DFT results

rutile-type TiO₂, (101) film at +3% biaxial strain, space group P1 / DFT (PBEsol) (remark: not checked against measurements) / total-energy difference (strained minus stress-free cell): 51.8 meV per formula unit / mean biaxial stress (negative if compressive): 8.0 GPa
perovskite (SrTiO₃)_4 containing 1 substitutional Zr at Ti positions, (111) film at +2% biaxial strain, space group P1 / r²SCAN+rVV10 (remark: not checked against measurements; for one orientation of the dopants) / total-energy difference (strained minus stress-free cell): 45.8 meV per formula unit / mean biaxial stress (negative if compressive): 5.7 GPa
rutile-type TiO₂, (001) film clamped to the lattice of SnO2, space group I-4 / DFT (PBEsol) (remark: not checked against measurements) / total-energy difference (strained minus stress-free cell): 75.1 meV per formula unit / mean biaxial stress (negative if compressive): 8.4 GPa / biaxial epitaxial strain η (negative = compressive, positive = tensile): 3.83 %